Computed values

| formula | space group | case | method | remark | net magnetization [μB per atom] | measured |
|---|---|---|---|---|---|---|
| Pt2CoRh6 | C2/m, No. 12 | (100) face, d_slab = 10.8 Å | DFT-PBEsol | - | 0.4 | - |
| ZrGd2O5 | Cmcm, No. 63 | (001) face, d_slab = 16.3 Å | DFT (r2SCAN) | - | 1.8 | - |
| CoWZrSi2 | I-4m2, No. 119 | (100) face, d_slab = 3.7 Å | HISS | - | 0.2 | - |
| Ni3In | P63/mmc | (0001) surface, 8.3 Å film | optB88-vdW | doubtful | 0.2 | - |
| CoCaO | P42/mmc, No. 131 | - | HISS | - | 0.4 | - |
| VMnS4 | P-1 | - | rVV10 | doubtful | 0.3 | - |
| Ga2CoIr | P4/mmm, No. 123 | - | DFT (LDA) | - | 0.0 | - |
| RhIr2Cr | I-4m2, No. 119 | (100) face, d_slab = 3.8 Å | DFT-PBEsol | doubtful: this method may have relaxed the cell to another structure than the given one | 0.4 | - |
| FeNi | - | thin film exposing the (110) face, ~10 Å thick ({110} of the parent cubic lattice), outermost Fe replaced by Co | vdW-DF-cx | - | 1.5 | - |
| nickel(II) perrhenate | P-3m1, No. 164 | - | rMS-RPBEl | - | 0.2 | - |
| Ni3Sr2 | P-3m1, No. 164 | (10-10) face, d_slab = 3.5 Å | PBEsol+SOC | - | 0.3 | - |
| PdCeSb | P63/mmc, No. 194 | - | DFT (r2SCAN) | - | 0.3 | PdCeSb (phase not stated): saturation moment per atom 0.4 μB |
| Au2V | Cmcm, No. 63 | - | vdW-DF2 | - | 0.6 | - |
| CuUPO | P4/nmm, No. 129 | (100) face, d_slab = 7.4 Å | hybrid DFT (HSE06) | - | 0.5 | - |
| BiMnO4 | I41/amd, No. 141 | (110) face, d_slab = 7.7 Å | r²SCAN+rVV10 | - | 0.3 | - |
| RhCo | I41/amd | - | BLYP | - | 0.8 | - |
| VCrRbCl6 | P312, No. 149 | (11-20) face, d_slab = 12.4 Å | r²SCAN+rVV10 | - | 0.7 | - |
| MnCrO2F2 | Cmmm, No. 65 | - | hybrid DFT (HSE06) | - | 1.2 | - |
| Au7Pd5 | - | thin film exposing the (100) face, ~13 Å thick ({10-12} of the parent hexagonal lattice), outermost Au replaced by Ni | hybrid DFT (HSE06) | - | 0.1 | - |
| inverse trirutile Cr2WO6 | P42/mnm | - | DFT-PBEsol | not the ground state | 0.7 | - |
| CoCr5 | Cmmm, No. 65 | (100) face, d_slab = 4.0 Å | DFT-PBEsol | doubtful | 0.4 | - |
| GaZnIrFe2RuTi2 | I212121, No. 24 | - | OFR2 | - | 0.2 | - |
| Al3Rh2Mn | P4/mmm, No. 123 | (110) face, d_slab = 8.3 Å | DFT-PBEsol | - | 0.4 | - |
| Zr2MnIn2S6 | C2/m, No. 12 | (010) face, d_slab = 5.4 Å | hybrid DFT (HSE06) | not the ground state | 0.5 | - |
| Fe4NbTi | P-3m1, No. 164 | (10-10) face, d_slab = 4.0 Å | PBEsol+SOC | doubtful | 1.1 | - |
| PdCo | - | thin film exposing the (0001) face, ~8 Å thick ({111} of the parent cubic lattice), outermost Pd replaced by Ru | DFT (LDA) | - | 0.7 | - |
| caesium nickel bromide | P63/mmc, No. 194 | (11-20) face, d_slab = 14.8 Å | r²SCAN+rVV10 | - | 0.4 | - |
| CrHfSi | Pnma, No. 62 | (010) face, d_slab = 5.1 Å | DFT (r2SCAN) | doubtful | 0.6 | - |
| PdCo3Fe4 | I4/mmm, No. 139 | (100) face, d_slab = 5.8 Å | DFT-PBEsol | - | 2.1 | - |
| ZrMnSrN3 | P21/m, No. 11 | (001) face, d_slab = 14.6 Å | DFT (r2SCAN) | - | 0.4 | - |
| GaRuO4 | - | thin film exposing the (001) face, t_film ≈ 8 Å, surface ∥ parent {101}_tet | v2-sregTM | - | 0.1 | - |
| VInF3 | C2/m | - | r²SCAN+D3(BJ)-ATM | - | 0.5 | - |